We ran DD-PBE0 on HSE06 geometries on a pair made of a substitutional zirconium impurity at the aluminum site and a substitutional silicon impurity at the aluminum site (Zr_Al–Si_Al) in wurtzite aluminum nitride (charge +1, spin 1/2, about C1 symmetry, nucleus: Al with 4 N at 1.88 to 1.90 Å, 3.28 Å from the atom with the most spin) and found that its quadrupole coupling constant CQ(²⁷Al) is -1.79 MHz and its spin-up minus spin-down electron count in the atom's Voronoi cell is 0.009 electrons.